{"compound": "Hf4ZrSe10", "system": "2D form, under an in-plane biaxial strain of +4.8%", "method": "HSEsol", "electron affinity [eV]": 4.79}
{"compound": "Ruddlesden–Popper Li2SrNb2O7", "space_group": "I4/mmm", "system": "[001] axis strained by +1.5%, remaining dimensions unchanged", "method": "DFT-PBE", "mean distance to the nearest neighbour [Å]": 2.051, "shortest distance from Li to its first shell of neighbours [Å]": 2.090, "longest distance from Li to its first shell of neighbours [Å]": 2.090}